[optB86b-vdW on r2SCAN geometries] OsAl [Pm-3m], Ir migration by the vacancy mechanism, on Os's site, paired with a vacancy of Os, rich limits set by the pure elements or spontaneous vacancies, ignoring other compounds (remark: the same calculation in r2SCAN missed its lab check; an upper bound; diffusion in real samples may be far faster): Os-rich activation energy for diffusion via equilibrium vacancies = 4.18 eV, Al-rich activation energy for diffusion via equilibrium vacancies = 3.45 eV
[optB88-vdW//rev-vdW-DF2] reaction 2 Co(iPr-dad)2(g) + SiHCl3(g) → Co2Si(s) + 21/2 C2H4(g) + 8 HCN(g) + 3 CH4(g) + 3 HCl(g), iPr-dad: 1,4-diisopropyl-1,4-diazabutadiene (remark: this method missed its lab check, putting depositions too far uphill): electronic energy of reaction = 19.02 eV, ΔG_rxn (200 °C, each gas at 1 bar) = 0.58 eV, ΔG_rxn (300 °C, each gas at 1 bar) = -2.84 eV, ΔG_rxn (400 °C, each gas at 1 bar) = -6.22 eV